Simulation summary

We ran r²SCAN on YRhSi (P4/nmm) and found that its ratio of absorption cross-section to particle volume for a small sphere suspended in water at wavelengths of 400 to 700 nm is 18 μm²/μm³ and its ratio of absorption cross-section to particle volume for a small sphere suspended in water at wavelengths of 700 to 1350 nm is 5.9 μm²/μm³. When tetragonal AlFeCr (I4mm) is calculated with r²SCAN, the ratio of absorption cross-section to particle volume for a small sphere suspended in water at wavelengths of 400 to 700 nm is 12 μm²/μm³ and the ratio of absorption cross-section to particle volume for a small sphere suspended in water at wavelengths of 700 to 1350 nm is 4.3 μm²/μm³. When orthorhombic Pt3PdGe2 (Pmc21) is calculated with r²SCAN, the ratio of absorption cross-section to particle volume for a small sphere suspended in water at wavelengths of 400 to 700 nm is 15 μm²/μm³ and the ratio of absorption cross-section to particle volume for a small sphere suspended in water at wavelengths of 700 to 1350 nm is 4.5 μm²/μm³. We ran r2SCAN+rVV10 on orthorhombic CoLa5Sb2 (Pbam) and found that its ratio of absorption cross-section to particle volume for a small sphere suspended in water at wavelengths of 400 to 700 nm is 16 μm²/μm³ and its ratio of absorption cross-section to particle volume for a small sphere suspended in water at wavelengths of 700 to 1350 nm is 7.8 μm²/μm³. We ran r²SCAN on tetragonal Ga2CuRh4Y (P4/mmm) and found that its ratio of absorption cross-section to particle volume for a small sphere suspended in water at wavelengths of 400 to 700 nm is 13 μm²/μm³ and its ratio of absorption cross-section to particle volume for a small sphere suspended in water at wavelengths of 700 to 1350 nm is 5.0 μm²/μm³. We ran r2SCAN+rVV10 on monoclinic Ag2TeSe2 (C2/m) and found that its ratio of absorption cross-section to particle volume for a small sphere suspended in water at wavelengths of 400 to 700 nm is 8.7 μm²/μm³ and its ratio of absorption cross-section to particle volume for a small sphere suspended in water at wavelengths of 700 to 1350 nm is 3.4 μm²/μm³. When monoclinic Zn2Cu8Ti (C2/m) is calculated with r²SCAN, the ratio of absorption cross-section to particle volume for a small sphere suspended in water at wavelengths of 400 to 700 nm is 12 μm²/μm³ and the ratio of absorption cross-section to particle volume for a small sphere suspended in water at wavelengths of 700 to 1350 nm is 3.3 μm²/μm³. We ran r²SCAN on Mg2Co5B4 (Fmmm) and found that its ratio of absorption cross-section to particle volume for a small sphere suspended in water at wavelengths of 400 to 700 nm is 16 μm²/μm³ and its ratio of absorption cross-section to particle volume for a small sphere suspended in water at wavelengths of 700 to 1350 nm is 5.3 μm²/μm³. When rhombohedral Sn2ZnAu (R3m) is calculated with r²SCAN, the ratio of absorption cross-section to particle volume for a small sphere suspended in water at wavelengths of 400 to 700 nm is 8.6 μm²/μm³ and the ratio of absorption cross-section to particle volume for a small sphere suspended in water at wavelengths of 700 to 1350 nm is 2.9 μm²/μm³. We ran r²SCAN on tetragonal Al9Ni2La (I41/amd) and found that its ratio of absorption cross-section to particle volume for a small sphere suspended in water at wavelengths of 400 to 700 nm is 12 μm²/μm³ and its ratio of absorption cross-section to particle volume for a small sphere suspended in water at wavelengths of 700 to 1350 nm is 3.2 μm²/μm³. We ran r²SCAN on HfZr3Sn2C2 (P3m1) and found that its ratio of absorption cross-section to particle volume for a small sphere suspended in water at wavelengths of 400 to 700 nm is 14 μm²/μm³ and its ratio of absorption cross-section to particle volume for a small sphere suspended in water at wavelengths of 700 to 1350 nm is 6.7 μm²/μm³. When orthorhombic LaCa3S4 (Cmmm) is calculated with r²SCAN, the ratio of absorption cross-section to particle volume for a small sphere suspended in water at wavelengths of 400 to 700 nm is 3.4 μm²/μm³ and the ratio of absorption cross-section to particle volume for a small sphere suspended in water at wavelengths of 700 to 1350 nm is 25 μm²/μm³.